When Ru2TcHf3 in P4/mmm is calculated with r2SCAN, the electrons per atom (filled shells, Hf 5d) is 2.9, the band centre from the Fermi level (filled shells, Hf 5d) is -2.40 eV, the electrons per atom (filled shells, Tc 4d) is 6.3, the band centre from the Fermi level (filled shells, Tc 4d) is -1.69 eV, the electrons per atom (filled shells, Ru 4d) is 7.4 and the band centre from the Fermi level (filled shells, Ru 4d) is -2.40 eV.

When Sn3ZnLa5 in P6_3/mcm is calculated with r2SCAN, the electrons per atom (filled shells, La 5d) is 2.2, the band centre from the Fermi level (filled shells, La 5d) is -1.52 eV, the electrons per atom (filled shells, La 4f) is 0.1, the band centre from the Fermi level (filled shells, La 4f) is -1.05 eV, the electrons per atom (filled shells, Zn 3d) is 10 and the band centre from the Fermi level (filled shells, Zn 3d) is -7.47 eV.

When SnZr3P in Cmcm is calculated with r2SCAN, the electrons per atom (filled shells, Zr 4d) is 3.1, the band centre from the Fermi level (filled shells, Zr 4d) is -2.01 eV, the electrons per atom (filled shells, Sn 5s) is 1.3, the band centre from the Fermi level (filled shells, Sn 5s) is -7.84 eV, the electrons per atom (filled shells, Sn 5p) is 3.1 and the band centre from the Fermi level (filled shells, Sn 5p) is -2.49 eV.

We ran r2SCAN+rVV10 on C2H6N8O3 in P-1 and found that its electrons per atom (filled shells, C 2p) is 1.9, its band centre from the valence band top (filled shells, C 2p) is -6.41 eV, its electrons per atom (filled shells, H 1s) is 0.5, its band centre from the valence band top (filled shells, H 1s) is -7.65 eV, its electrons per atom (filled shells, O 2p) is 4.4 and its band centre from the valence band top (filled shells, O 2p) is -3.64 eV.